crystal, space group, case, method, result
MgTi2Mo, -, "(110) film, about 9 Å thick (on the ordered crystal's own axes), with Ca for the outermost Mg", DFT (PBEsol), mean nearest-neighbour distance 2.647 Å; vertical distance between the top and bottom atoms 8.601 Å; minimum distance d_min from a substitution site to any atom in the rest of the slab 3.205 Å
As2B4PSb, Cm, "(010) slab, d_slab = 3.4 Å", DFT (r2SCAN), mean nearest-neighbour distance 1.943 Å; slab thickness between the outermost nuclei 2.807 Å; closest atom–atom distance 1.840 Å